rev-vdW-DF2 run on adsorbed CHC layer on Sc/Si-terminated ScSi(010) (lattice constants c < a < b), in-plane cell area 1.16 nm² finished: work function Φ at 4.3 nm⁻² = 3.88 eV, mean net charge per adsorbate from Bader analysis, coverage 4.3 per nm² = -0.96 e, work function Φ at 5.2 nm⁻² = 4.01 eV, mean net charge per adsorbate from Bader analysis, coverage 5.2 per nm² = -0.92 e, work function Φ at 6.0 nm⁻² = 4.07 eV, mean net charge per adsorbate from Bader analysis, coverage 6.0 per nm² = -0.88 e